HSE06+BSE predicts that cubic CaF2 has an EB of the lowest-lying direct exciton of 1.325 eV, a lowest optically allowed excitonic transition energy of 8.271 eV and a n_BSE(589 nm) of 1.571. Experimentally, it has an exciton binding energy of 1 eV (single crystal, from exciton peak to conduction band bottom, spectra accuracy about 0.6 eV, X-ray emission/quantum yield spectra) and a refractive index of 1.42 (approximate, infrared).